First-principles data

GaScInN3 in Imm2; DFT-LDA; conduction-band effective mass 0.16 m0
gallium vanadium oxide GaVO4 in C2/m, monoclinic; HSE12 (remark: doubtful); conduction-band effective mass 1.86 m0
B2AlP2As in I-4m2, tetragonal; DFT (PBEsol) (remark: doubtful); conduction-band effective mass 0.38 m0
Ba3As5PN8O6 in P1, triclinic; MGGAC; conduction-band effective mass 0.47 m0
ordered CdSe0.125Te0.875 in P-4m2, tetragonal; DFT (r2SCAN); conduction-band effective mass 0.09 m0
Sc2ZnGeO6 in R-3, rhombohedral; DFT (PBEsol); conduction-band effective mass 0.59 m0
Mg5ZnS2Te4 in Cm; HISS; conduction-band effective mass 0.23 m0
K2Mg2PAs in P4mm; hybrid DFT (HSE06); conduction-band effective mass 0.19 m0
Be2GeTiP4 in I-4, tetragonal; GAM; conduction-band effective mass 0.54 m0
Mg4S2SeTe in I-42m, tetragonal; r2SCAN+rVV10; conduction-band effective mass 0.29 m0
Cs3TeO4H in P-43m, cubic; DFT (r2SCAN); conduction-band effective mass 0.97 m0
LiBaBO3 in C2/m, monoclinic; OFR2; conduction-band effective mass 0.66 m0
manganese hafnium fluoride MnHfF6 in R-3, rhombohedral; hybrid DFT (HSE06); conduction-band effective mass 0.61 m0
Tl2HSBr in P4mm, tetragonal; DFT (r2SCAN); conduction-band effective mass 0.29 m0
KRbSrZn2Se4 in Cm, monoclinic; AM05; conduction-band effective mass 0.22 m0
magnesium lead tin sulfide Mg2PbSnS4 in P2/m, monoclinic; WC (remark: doubtful); conduction-band effective mass 0.30 m0